DFT results

[DFT-r2SCAN] B2 LiMg (Pm-3m), at 3 GPa: electronic density of states near the Fermi level (within about 0.2 eV) = 0.374 states/eV per atom, average Fermi velocity = 9.988 10⁵ m/s
[DFT (LDA)] TiMoS4 (P-6m2) (remark: doubtful): electronic density of states near the Fermi level (within about 0.2 eV) = 0.225 states/eV per atom
[PW91] NiZnSb (F-43m): electronic density of states near the Fermi level (within about 0.2 eV) = 0.416 states/eV per atom, average Fermi velocity = 7.662 10⁵ m/s
[revPBE] Pt3Fe (Pm-3m), on the lattice of Ni3Fe: electronic density of states near the Fermi level (within about 0.2 eV) = 1.040 states/eV per atom, near-E_F spin polarization = -42.57 %, largest on-site spin moment = 2.569 Bohr magnetons [lab value: unstrained Pt3Fe (phase not stated): ordered moment 3.3 μB (for Fe)]
[DFT (LDA)] VSnS4 (P2/m): electronic density of states near the Fermi level (within about 0.2 eV) = 0.466 states/eV per atom, near-E_F spin polarization = 48.23 %, largest on-site spin moment = 0.835 Bohr magnetons
[DFT-PBEsol] Fe2Pt3Ni3 (P-4m2), under biaxial strain of -1% in the (001) plane: electronic density of states near the Fermi level (within about 0.2 eV) = 0.885 states/eV per atom, near-E_F spin polarization = -56.12 %, largest on-site spin moment = 3.008 Bohr magnetons, ΔE vs. the undeformed cell = 2.643 meV/atom, average of the two in-plane principal stresses (tension taken as positive) = -3.337 GPa
[DFT-PBE] VTiC2 (P4/mmm): electronic density of states near the Fermi level (within about 0.2 eV) = 0.435 states/eV per atom, average Fermi velocity = 4.242 10⁵ m/s, modulus of rigidity (Hill average) = 200.7 GPa, Young's modulus E in the Hill approximation = 484.9 GPa, C11 = 534.0 GPa, C12 = 169.5 GPa
[LAK] NbMo (Cmm2), (001) in-plane biaxial strain of -1.5%, no out-of-plane cell relaxation: electronic density of states near the Fermi level (within about 0.2 eV) = 0.626 states/eV per atom
[DFT (LDA)] GaAl (C2/m), +3% biaxial strain in the (001) plane, other dimensions held (remark: doubtful: the k-mesh, or the interpolation on it, may be too coarse): electronic density of states near the Fermi level (within about 0.2 eV) = 0.388 states/eV per atom
[DFT-PBE] fluorite-type CoSi2 (Fm-3m), +2.25% [110]/[001] shear strain: electronic density of states near the Fermi level (within about 0.2 eV) = 0.353 states/eV per atom, average Fermi velocity = 7.251 10⁵ m/s, ΔE vs. the undeformed cell = 1.944 meV/atom, shearing stress = 2.090 GPa
[DFT-PBE] Mg2AgCd (Fm-3m), at a pressure of 4 GPa: electronic density of states near the Fermi level (within about 0.2 eV) = 0.256 states/eV per atom, average Fermi velocity = 13.08 10⁵ m/s
[DFT (LDA)] TiVP2 (Imm2), under biaxial strain of +0.8% in the (010) plane (remark: doubtful: the smearing may have much effect on the result): electronic density of states near the Fermi level (within about 0.2 eV) = 0.916 states/eV per atom, average Fermi velocity = 1.848 10⁵ m/s, largest on-site spin moment = 0.000 Bohr magnetons
[DFT-PBE] Ba2FeTaO6 (P4/mmm), uniaxially strained by -1.2% along [100] (remark: not the ground state): electronic density of states near the Fermi level (within about 0.2 eV) = 0.232 states/eV per atom, near-E_F spin polarization = -57.36 %, largest on-site spin moment = 3.532 Bohr magnetons, ΔE vs. the undeformed cell = 1.653 meV/atom, uniaxial tensile stress (negative in compression) = -2.950 GPa
[DFT (LDA)] WReS2Se2 (P3m1): electronic density of states near the Fermi level (within about 0.2 eV) = 0.501 states/eV per atom
[RPBE] CsCl-type TmCd (Pm-3m): electronic density of states near the Fermi level (within about 0.2 eV) = 3.860 states/eV per atom, average Fermi velocity = 0.932 10⁵ m/s, near-E_F spin polarization = -84.30 %, largest on-site spin moment = 1.531 Bohr magnetons
[DFT-PBE] TaNbCN (P3m1), +1% biaxial strain in the (0001) plane: electronic density of states near the Fermi level (within about 0.2 eV) = 0.432 states/eV per atom, average Fermi velocity = 4.510 10⁵ m/s, ΔE vs. the undeformed cell = 4.386 meV/atom, average of the two in-plane principal stresses (tension taken as positive) = 6.480 GPa
[DFT-PBE] PtNiGe2 (Pmc2_1), uniaxially strained by +0.5% along [100]: electronic density of states near the Fermi level (within about 0.2 eV) = 0.285 states/eV per atom, ΔE vs. the undeformed cell = 0.127 meV/atom, uniaxial tensile stress (negative in compression) = 0.634 GPa
[PW91] Heusler MnCu2In: electronic density of states near the Fermi level (within about 0.2 eV) = 0.356 states/eV per atom, average Fermi velocity = 7.604 10⁵ m/s, near-E_F spin polarization = -12.20 %, largest on-site spin moment = 3.554 Bohr magnetons
[LAK] HfTiGe2 (Pmma), under biaxial strain of +0.75% in the (001) plane: electronic density of states near the Fermi level (within about 0.2 eV) = 0.448 states/eV per atom
[DFT (LDA)] SnGe (Imm2): electronic density of states near the Fermi level (within about 0.2 eV) = 0.125 states/eV per atom
[DFT-PBE] ScVAs2 (R-3m), under biaxial strain of +0.8% in the (0001) plane: electronic density of states near the Fermi level (within about 0.2 eV) = 0.900 states/eV per atom, average Fermi velocity = 2.092 10⁵ m/s, near-E_F spin polarization = 79.36 %, largest on-site spin moment = 1.879 Bohr magnetons
[DFT-PBEsol] CuIn (Pm-3m): electronic density of states near the Fermi level (within about 0.2 eV) = 0.403 states/eV per atom, average Fermi velocity = 10.52 10⁵ m/s, energy relative to the Imma phase = 33.28 meV/atom
[DFT-PBE] CdCu3S3Se (Amm2): electronic density of states near the Fermi level (within about 0.2 eV) = 0.804 states/eV per atom, modulus of rigidity (Hill average) = 14.32 GPa, Young's modulus E in the Hill approximation = 40.11 GPa, Poisson's ratio ν_H in the Hill approximation = 0.401, longitudinal sound velocity v_l (polycrystalline) = 4.195 km/s, speed of sound (shear waves, polycrystal) = 1.708 km/s
[DFT-PBE] Hf4ZrC2N3 (Imm2), under biaxial strain of +1.5% in the (001) plane: electronic density of states near the Fermi level (within about 0.2 eV) = 0.247 states/eV per atom, ΔE vs. the undeformed cell = 8.940 meV/atom, average of the two in-plane principal stresses (tension taken as positive) = 7.840 GPa